DFT results

Within r²SCAN+rVV10, α-strontium cyanamide is found to have a crystal density of 3.23 g/cc, an energy relative to competing phases of -395 meV atom⁻¹ and an atomization energy per atom of 5.83 eV/atom. Sc2V3O8 in #12 was studied in DFT (r2SCAN), where its crystal density equals 4.37 g/cc, its energy relative to competing phases equals 6 meV atom⁻¹ and its atomization energy per atom equals 6.55 eV/atom. Within DFT (r2SCAN), lithium beryllium silicate in #20 is found to have a crystal density of 2.65 g/cc, an energy relative to competing phases of 7 meV atom⁻¹ and an atomization energy per atom of 5.70 eV/atom. When Li2BeSiO4 (liberite, Pc) is measured, the density is 2.69 g/cm³. Within DFT (r2SCAN), CdSb2 in #98 is found to have a crystal density of 6.11 g/cc, an energy relative to competing phases of 8 meV atom⁻¹ and an atomization energy per atom of 2.11 eV/atom. RbBiO2 in #15 was studied in DFT (r2SCAN), where its crystal density equals 6.33 g/cc, its energy relative to competing phases equals -27 meV atom⁻¹ and its atomization energy per atom equals 3.62 eV/atom. Ti5S2 in #15 was studied in DFT (r2SCAN), where its crystal density equals 4.72 g/cc, its energy relative to competing phases equals 77 meV atom⁻¹, its atomization energy per atom equals 5.16 eV/atom and its total DOS at the Fermi energy equals 0.78 per eV per atom. LaIrGe3 in #107 was studied in DFT (r2SCAN), where its crystal density equals 9.12 g/cc, its energy relative to competing phases equals -57 meV atom⁻¹, its atomization energy per atom equals 5.30 eV/atom and its total DOS at the Fermi energy equals 0.28 per eV per atom. Within DFT (r2SCAN), SmGaGe in #156 is found to have a crystal density of 7.45 g/cc, an energy relative to competing phases of -8 meV atom⁻¹ and a total DOS at the Fermi energy of 0.11 per eV per atom.